Simulation summary

DFT (PBEsol) gives L12 Fe<sub>3</sub>Ge ((001) in-plane biaxial strain of +0.8%) a lowest zone-centre optic mode frequency (negative when imaginary) of 170.7 cm⁻¹.
hybrid DFT (HSE06) gives Bi<sub>2</sub>SnGa<sub>4</sub>Se (space group #121) a computed electronic band gap of 0.0 eV.
OFR2 predicts that NbRhZn (space group I4mm) has an E<sub>form</sub> of -0.3 eV atom⁻¹.
DFT (LDA) gives HgMgSe<sub>2</sub> (space group #122) (uniaxial strain ∥ [001]: +1%) (remark: without LO-TO splitting) a highest optical phonon frequency at Γ of 307 cm⁻¹.
DFT (r2SCAN) gives Ag2Pb2S3 (space group C2/m) an atomic volume of 25 Å3/atom.
DFT (r2SCAN) gives 4H-zinc sulfide (space group #186) (sheared by +2.25% between the [1-100] and [11-20] axes) an average nearest-neighbor distance of 2.330 Å, a minimum first-shell coordination distance d<sub>min</sub> of Zn of 2.329 Å and a maximum distance from Zn to its first-shell neighbors of 2.339 Å.
DFT (LDA) predicts that Al<sub>3</sub>Pd<sub>2</sub>La (space group #191) has a N(E) within ~0.2 eV of E<sub>F</sub> of 0.471 states/eV per atom.
DFT (PBEsol) predicts that Pt<sub>2</sub>MnMg (space group #47) (under 1.5 GPa) has an atomic volume of 15 Å3/atom.
AM05 predicts that FeScBa<sub>2</sub>O<sub>6</sub> (space group #225) (remark: not the ground state) has an atomic volume of 13 Å3/atom.
hybrid DFT (HSE06) gives Al<sub>3</sub>MoZr<sub>4</sub> (space group #139) a computed electronic band gap of 0.0 eV.
AM05 gives niobium dioxide (space group #136) (fixed TiO<sub>2</sub> cell) a N(E) within ~0.2 eV of E<sub>F</sub> of 0.588 states/eV per atom.
hybrid DFT (HSE06) gives Ga<sub>7</sub>P<sub>2</sub>As<sub>5</sub> (space group #160) a computed electronic band gap of 1.7 eV.
PET-OMAD-S (machine-learned potential) predicts that Ga<sub>3</sub>AlP<sub>3</sub>As (space group #6) (remark: without LO-TO splitting) has a highest optical phonon frequency at Γ of 425 cm⁻¹.
HSE12s+SOC gives SnPb<sub>3</sub>Te<sub>4</sub> (space group #65) (remark: doubtful: the gap is so narrow that the bands may be crossed or inverted) a computed electronic band gap of 0.1 eV.
DFT (r2SCAN) gives Sn<sub>5</sub>GeSi<sub>3</sub>C (space group #8) ((001) in-plane biaxial strain of -3%) an a of 20.83 Å, a lattice parameter b of 4.000 Å, a unit-cell edge length c of 5.972 Å, a ρ of 5.276 g/cm^3, an average nearest-neighbor distance of 2.369 Å and a minimum first-shell coordination distance d<sub>min</sub> of Si of 2.357 Å.
PET-OMat-S (machine-learned potential) gives SnHf<sub>2</sub> (space group #194) an E<sub>form</sub> of -0.3 eV atom⁻¹.
rev-vdW-DF2 predicts that InNaCs<sub>2</sub>Br<sub>4</sub> (space group #10) has a CBM effective mass of 0.63 mₑ.
HSE12s predicts that In<sub>2</sub>B<sub>2</sub>P<sub>3</sub>As (space group #115) (remark: without LO-TO splitting) has a highest optical phonon frequency at Γ of 686 cm⁻¹.
DFT (r2SCAN) gives ZnHgSe<sub>2</sub> (space group #26) a CBM effective mass of 0.05 mₑ.
PET-OMat-S (machine-learned potential) predicts that Mo2Ru3RhSi2 (space group I4mm) has an E<sub>form</sub> of -0.4 eV atom⁻¹.
PET-OMAD-S (machine-learned potential) gives W4Cu (space group I4/m) (remark: without LO-TO splitting) a highest optical phonon frequency at Γ of 193 cm⁻¹.
DFT (LDA) predicts that AgAlTi<sub>2</sub> (space group #123) (remark: without LO-TO splitting) has a highest optical phonon frequency at Γ of 333 cm⁻¹.
When unstrained HfO2 (phase not stated) is measured, the smallest direct gap is 5.9 eV. HISS predicts that hafnium oxide (space group #137) ((100) in-plane biaxial strain of -2.4%) has a computed direct band gap of 7.115 eV, an E<sub>strain</sub> of 14.51 meV per atom and a mean biaxial stress (tension positive) of -9.292 GPa.
r²SCAN+SOC predicts that Zn<sub>2</sub>SrBa<sub>3</sub>As<sub>2</sub>Sb<sub>2</sub> (space group #6) has an atomic volume of 34 Å3/atom.
MS-B86bl predicts that Ta2Pd (space group P4/nmm) (at 2 GPa) has a computed electronic band gap of 0.0 eV.
DFT (r2SCAN) gives Ru<sub>3</sub>Zr<sub>2</sub>Hf (space group #123) (uniaxial strain ∥ [001]: -4.5%) a lowest zone-centre optic mode frequency (negative when imaginary) of 79.07 cm⁻¹.
hybrid DFT (HSE06) gives TiZrHfN<sub>2</sub> (space group #160) an atomic volume of 13 Å3/atom.
DFT (LDA) predicts that GeSi<sub>3</sub>C<sub>4</sub> (space group #115) has an E<sub>form</sub> of -0.1 eV atom⁻¹.
SevenNet-l3i5 (machine-learned potential) predicts that Sn<sub>5</sub>SSe<sub>3</sub>Te (space group #160) has a lowest zone-centre optic mode frequency (negative when imaginary) of 30.58 cm⁻¹.
DFT (LDA) predicts that antimony selenobromide (space group #156) has an atomic volume of 28 Å3/atom.
DFT (PBEsol) predicts that gadolinium pyrosilicate (space group #12) (under 20 GPa) (remark: without LO-TO splitting) has a highest optical phonon frequency at Γ of 1042 cm⁻¹.
DFT (LDA) gives PtTeSe<sub>4</sub> (space group #12) (remark: doubtful: it includes the strain energy of another functional's geometry) an E<sub>form</sub> of -0.1 eV atom⁻¹.